Computed values

Q: What does PBEsol give for an orthorhombic BiCaLi(100) slab (No. 62) (11.5 Å thick film)?
A: The average nearest-neighbor distance is 2.881 angstrom, the separation of the film's two opposite outermost atomic planes is 13.20 angstrom and the minimum interatomic distance is 2.673 angstrom.